DFT results

Zn₇MgSe₈ (F4̄3m, #216), N_Se, an ordered alloy, on the 16e site with 3 Zn + 1 Mg neighbours at a mean 2.47 Å
functional: DD-RSH-CAM
r_min(N–Se), charge state q = +2: 1.83 Å
off-centre displacement of the N atom at charge +2: 1.20 Å
r_min(N–Se), charge state q = +1: 1.97 Å
off-centre displacement of the N atom at charge +1: 1.18 Å
r_min(N–Zn), charge state q = 0: 1.95 Å
off-centre displacement of the N atom at charge 0: 0.49 Å